r2SCAN meta-GGA run on MgSc4Cu5 (P4/mmm), neutral scandium vacancy (V_Sc) (site 1 of 2), periodic cell with 40 atoms finished: average outward breathing displacement of the defect's nearest neighbours = -0.076 Å, greatest distance moved by any host atom = 0.580 Å
r2SCAN meta-GGA run on Sr2CoOsO6 (I4/m), neutral cobalt on the osmium site (Co_Os), periodic cell with 40 atoms finished: average outward breathing displacement of the defect's nearest neighbours = 0.021 Å, greatest distance moved by any host atom = 0.181 Å
r2SCAN+D3(BJ) run on TiPtSe3Te (P3m1), neutral selenium on the tellurium site (Se_Te), periodic cell with 24 atoms finished: average outward breathing displacement of the defect's nearest neighbours = -0.032 Å, greatest distance moved by any host atom = 0.100 Å
r2SCAN meta-GGA run on TaNi3 (Pm-3n), neutral tantalum vacancy (V_Ta), periodic cell with 32 atoms finished: average outward breathing displacement of the defect's nearest neighbours = -0.102 Å, greatest distance moved by any host atom = 0.449 Å
r2SCAN meta-GGA run on Zr3PtN (Cmcm), neutral zirconium vacancy (V_Zr) (15-fold site), periodic cell with 30 atoms (remark: doubtful: a label or description may not fit the structure that was computed) finished: average outward breathing displacement of the defect's nearest neighbours = 0.184 Å
r2SCAN meta-GGA run on Mg2MnNi3 (P63/mmc), neutral Mn-on-Ni antisite, 36-atom cell finished: average outward breathing displacement of the defect's nearest neighbours = 0.038 Å, greatest distance moved by any host atom = 0.126 Å
r2SCAN meta-GGA run on ordered Ge0.3125Si0.6875 (P3m1), neutral silicon vacancy (V_Si) (site 7 of 11), periodic cell with 64 atoms (remark: doubtful: the cell, or its vacuum, may be too small for this result) finished: average outward breathing displacement of the defect's nearest neighbours = 0.402 Å, greatest distance moved by any host atom = 0.679 Å
r2SCAN meta-GGA run on ordered In0.8Ga0.2Te0.6Se0.4 (C2/m), neutral gallium on the indium site (Ga_In) (site 1 of 2), periodic cell with 30 atoms finished: average outward breathing displacement of the defect's nearest neighbours = 0.012 Å, greatest distance moved by any host atom = 0.054 Å